| Crystal | Case | Functional | Remark | Result |
|---|---|---|---|---|
| CH3CCH adsorbed on Rh(111) | - | RPBE//rev-vdW-DF2 | the same calculation in rev-vdW-DF2 missed its lab check | E_ads (negative if bound) -1.86 eV; formation energy with CH4(g) and H2(g) as reference states 3.11 eV |
| As(NMe2)3 adsorbed on bare Cu(111) | adsorbed as the whole molecule, 1.14 per square nanometre | r2SCAN+rVV10 | this method missed its lab check | adsorption energy E_ads (negative = exothermic) -1.62 eV |
| N,N'-dimethylacetamidine adsorbed on hydroxylated α-Al2O3(0001), with 15.3 bridging OH per nm² | coverage 0.73 per nm², intact | ωB97M-V//r2SCAN+rVV10 | not checked against measurements | adsorption energy E_ads (negative = exothermic) -0.87 eV |
| SiMe3(NHSiMe3) adsorbed on β-Si3N4(0001) with 6.0 NH2 and 6.0 NH per nm² | adsorbed as the whole molecule, 0.67 per square nanometre | RPBE-D3//r2SCAN+rVV10 | not checked against measurements | adsorption energy E_ads (negative = exothermic) -0.69 eV |
| adsorbed ClF3 on an unsupported MoS2 monolayer | adsorbed as the whole molecule, 0.72 per square nanometre | r2SCAN+rVV10 | not checked against measurements | adsorption energy E_ads (negative = exothermic) -0.38 eV |
| SiMe3(NMe2) adsorbed on AlN(0001), with NH2 on three in four of the top Al atoms and NH3 on the rest | adsorbed as the whole molecule, 1.00 per square nanometre | r2SCAN+rVV10 | not checked against measurements; the slab has an unscreened polarization field | adsorption energy E_ads (negative = exothermic) -0.62 eV |
| SiF4 on Si(100)-(2×1) where every dimer carries one NH2 on one atom and one H on the other, the NH2 always on the same side of the row | adsorbed as the whole molecule, 0.85 per square nanometre | ωB97M-V//r2SCAN+rVV10 | not checked against measurements | adsorption energy E_ads (negative = exothermic) -0.67 eV |
| H2O adsorbed on Ru(0001), with a full layer of H in fcc hollows | coverage 0.99 per nm², intact | RPA@PBEsol//r2SCAN+rVV10 | not checked against measurements | adsorption energy E_ads (negative = exothermic) -0.05 eV |
| Al(Me-amd)Cl2 adsorbed on Al-terminated RuAl(100) | Me-amd: N,N'-dimethylacetamidinate | optB88-vdW//rev-vdW-DF2 | the same calculation in rev-vdW-DF2 missed its lab check | E_ads (negative if bound) -2.45 eV; formation energy referenced to solid Al and gas-phase CH4, NH3, HCl and H2 -1.86 eV |
| iPrOH adsorbed on bare TiN(100) | adsorbed as the whole molecule, 0.86 per square nanometre | r2SCAN+rVV10 | this method missed its lab check | adsorption energy E_ads (negative = exothermic) -0.94 eV |
| BH3 adsorbed on Mo(110) precovered with 8.0 O per nm² | 1.12 nm² cell | optB88-vdW//rev-vdW-DF2 | the same calculation in rev-vdW-DF2 missed its lab check on clean surfaces; the layer rearranges into a higher form than its reference, and a lower one may exist | E_ads (negative if bound) -1.86 eV; change in adsorption energy relative to the clean surface (positive = weaker binding) 0.95 eV |
| (2,4-dimethylpentadienyl)(ethylcyclopentadienyl)ruthenium adsorbed on α-cristobalite SiO2(101) with 4.9 single silanols per nm² | adsorbed as the whole molecule, 0.61 per square nanometre | rev-vdW-DF2//r2SCAN+rVV10 | the same calculation in r2SCAN+rVV10 missed its lab check | adsorption energy E_ads (negative = exothermic) -0.93 eV |